| compound | symmetry | system | functional | remark | result |
|---|---|---|---|---|---|
| H⁺ release from aqueous [Pd(C$_{5}$H$_{7}$O$_{2}$)(H$_{2}$O)$_{2}$]⁺ to form dissolved [Pd(C$_{5}$H$_{7}$O$_{2}$)(OH)(H$_{2}$O)] | - | ligand, in any protonation state: acetylacetonate | ωB97M-V/SMD//B3LYP-D4 with 12 explicit outer waters | this method missed its lab check; the method's mean absolute error on like measurements is 1.6 log units | ionisation constant pKa at 25 °C 7.5; standard reaction Gibbs energy at 25 °C 42.6 kJ/mol |
| hydroxylated monoclinic HfO2(-111), with 2.3 terminal OH, 2.3 bridging OH and 2.3 H2O per nm² | - | C atom (bonded to 2 O and C) of intact adsorbed acetic acid, coverage 0.76 per nm² | HSE06 ΔSCF on r2SCAN+rVV10 geometries | not checked against measurements; at best metastable, as a reacted form is lower; less sure, as electrons probably drifted into a level that the hole pulls down | ΔBE(C 1s) vs. C bonded to 2 O and C in AcOH(g) -0.95 eV |
| amorphous In-Zn oxide (In:Zn = 5:1) | - | O atom (bonded to 3 In; 1.57 Å from the defect) at interstitial H (charge +1; as a hydroxyl; nearest metals In at 2.6 Å, In at 2.7 Å, In at 2.8 Å, In at 2.9 Å and In at 3.0 Å) | HSE06 on r2SCAN geometries | such values missed their lab check; a learned potential made the glass | electric quadrupole coupling constant C_Q of the O-17 nucleus 3.39 MHz |
| quartz (silica) | P3$_{2}$21 | S–As complex ($\mathrm{S_{O}}$–$\mathrm{As_{Si}}$), charge 0, spin 1/2, about C1 symmetry, nucleus: Si with 4 O at 1.61 to 1.62 Å, 3.96 Å from the atom with the most spin | r2SCAN on HSE06 geometries | - | N↑ − N↓ in the atom's Voronoi cell 0.003 electrons |
| conversion of adsorbed MoO$_{2}$Br$_{2}$ and adsorbed SiH$_{3}$ into adsorbed MoO$_{2}$Br and adsorbed SiH$_{3}$Br on Si-terminated Mo$_{5}$Si$_{3}$(110) | - | - | optB88-vdW//rev-vdW-DF2 | this method puts whole depositions too far uphill | reaction energy with each species adsorbed separately 0.28 eV |
| Si2N2O | Cmc21 | Sb on Si's site, net spin 1 μB at charge 0 and 0 μB at charge -1 | hybrid DFT (HSE06) | such barriers missed their lab check, and real ones can be far lower | classical electron capture barrier at charge 0 from the configuration coordinate diagram 0.92 eV; activation barrier for capture of an electron at charge 0, Marcus model 0.78 eV; Marcus-theory energy barrier to hole capture, initial charge -1 0.74 eV |
| uncovered Ru(0001) substrate | - | one impact of a neutral 50 eV Ar atom, normal incidence, impact parameter 0.77 Å to a topmost Ru and 1.30 Å to a second Ru 2.0 Å below the top, T = 0 K | r2SCAN molecular dynamics | one trajectory, not a mean | largest depth attained by Ar along the inward normal from the uppermost host atom (negative above it) -0.73 angstrom; projectile–Ru d$_{min}$ over the whole run 1.39 angstrom; largest recoil energy imparted to any one ruthenium atom of the target 18.30 eV |
| V at the coincidence interface of Mo(110) with Ti-terminated TiN(111) | - | substituting on the most open Mo site, one solute atom per 0.98 nm², matched at 14:13 surface cells, rotated by 0.8°, TiN strained by 0.2% and -2.7% | DFT (r2SCAN) | not checked against measurements; an idealized interface, with no sites tried inside the TiN | E$_{seg}$ vs. substitutional solute in bulk Mo (E$_{seg}$ < 0: segregation favored) 0.30 eV |
| amorphous Al$_{2}$O$_{3}$ with 7.2 OH groups/nm² | - | C atom (bonded to 3 H and O; C-O 1.47 Å; one of 2 alike) of intact adsorbed SiPh(OMe)3, adsorption density 0.45 nm⁻² | HSE06 ΔSCF on r2SCAN+rVV10 geometries | not checked against measurements; one small patch, and a learned potential made the glass; the surface is metastable, as it has a lower form | C 1s core-level shift vs. C bonded to 3 H and O in gas-phase SiPh(OMe)3 0.01 eV |
| amorphous In-Ga-Zn oxide (In:Ga:Zn = 5:1:3) | - | O atom (bonded to 4 In at 2.15 to 2.22 Å), defect-free, quenched sample 5 | DFT (r2SCAN) | such values missed their lab check; a learned potential made the glass | electric quadrupole coupling constant C_Q of the O-17 nucleus 3.43 MHz; asymmetry parameter η of the electric field gradient tensor 0.67 |
| SiO$_{2}$/GaN(1$\bar{1}$00) interface with a nearby nitrogen vacancy | - | 1.7 Å inside the GaN layer from interface no. 1, 4-fold Ga coordination | HISS | one site in one model; the defect moves or rebonds away from this site; includes a wider rearrangement of the stack; its rebonding leaves an atom further out short of a bond; the same calculation in HSE06 missed its lab check | thermodynamic charge transition level ε(+3/+2) referenced to the GaN valence band maximum 0.40 eV |
| bare Co(0001) following chlorine adsorption, 1.6 × 10¹⁴ cm⁻² Cl added | - | reaction 1/2 Cl2(g) → Cl(surface), surface unit cell of 0.63 nm² | RPBE//r2SCAN+rVV10 | r2SCAN+rVV10 missed its lab check | mean reaction energy between zero coverage and this coverage -1.90 eV |
| single Ti adatom on 1.5% biaxially tensile-strained Rh(111) | - | - | DFT-PBEsol | the same calculation in r2SCAN+rVV10 missed its lab check on metal adatoms | adsorption energy relative to the free atom (negative = bound) -7.185 eV |
| rutile MgF2 | P42/mnm | interstitial Au, in the growth that favours it most, with chemical potentials relative to the elements of 0 eV for Au | r2SCAN with HSE06 band edges | a lower state may be missing; not checked against measurements | defect formation energy at the valence band maximum (q = +1) 1.26 eV; defect formation energy at the valence band maximum (q = 0) 7.14 eV; defect formation energy at the valence band maximum (q = -1) 12.79 eV; ΔH$_{f}$ (E$_{F}$ = E$_{VBM}$ + E$_{g}$/2) 5.99 eV |
| amorphous SiBCN with 8 at.% H (Si$_{28}$B$_{24}$N$_{54}$C$_{8}$H$_{10}$ model) | - | reaction Si-N + HBr → Si-Br + H-N of one molecule with one Si-N bond, N bound to 3 Si is displaced from Si with 3 N and 1 C ligands, at a single representative 1.67 Å bond forming Si–N–Si angles of 124° and 140° | transition-state theory on r2SCAN+rVV10 | not checked against measurements; the glass is a bond-switching model; other bonds change too; this glass's gap and easiest reactions may be those of defects; may be several orders of magnitude too high; the attacked bond doesn't fully break; no tunnelling or back reaction | log10 of the rate constant in s⁻¹ from the pre-reaction complex at 25 °C 10.9; log₁₀ of the pseudo-first-order rate constant per bond in s⁻¹, in equilibrium with gas at 1 bar and 25 °C -111.1 |
| adsorbate-free Ta (110) facet | - | surface Ta atom (bonded to 10 Ta, and to Al of the adsorbate; level with the adsorbate-free surface's top heavy atom; one of 2 alike) beside the adsorbed product of the step AlMe2* → AlMe* + Me* (earlier: AlMe3 monomer dissociates at its bond to Me), adsorption density 0.81 nm⁻² | r2SCAN on r2SCAN+rVV10 geometries | the product may have lower forms | ground-state Bader charge of Ta -0.27 e; atoms-in-molecules (AIM) charge on Ta with the core vacancy present and its charge counted -1.11 e; difference between the highest and lowest initial-state Ta 4f7/2 shifts of like atoms 0.34 eV |